Formula  System  Functional  Remark  Ta 4f7/2 relative binding energy (substrate line set to zero) [eV]
uncovered, distorted (100) face of TaN in its cubic phase  surface Ta atom (bonded to H and 5 N; 0.5 Å below the adsorbate-free surface's top heavy atom) beside reacted HBr (split into Br (on Ta) and H (on Ta)), adsorption density 0.65 nm⁻²  PBEsol ΔSCF on r2SCAN+rVV10 geometries  its lab check passed, but had no case like this; the thin slab distorts; the surface is metastable, as it has a lower form; the slab is probably too thin, so it may be 0.4 eV off; other products may be lower  -0.33